Simulation summary

Task: estimate the r2SCAN result for Hf2InN (space group P63/mmc) (face: (0 0 1)).
Answer: minimum surface energy among terminations of the (001) plane 1.23 J m⁻² and (001) work function for the energetically most favorable termination 4.06 eV